DFT results

At the r2SCAN meta-GGA level, the (1 0 0) surface of Ta3MoNi2 [Fmm2] (treated as non-magnetic) shows a surface energy per unit area of 2.99 J/m2. According to r2SCAN meta-GGA, RbSc2Hf4B10O2 [P-6m2] has a formation enthalpy of -1.39 eV/atom.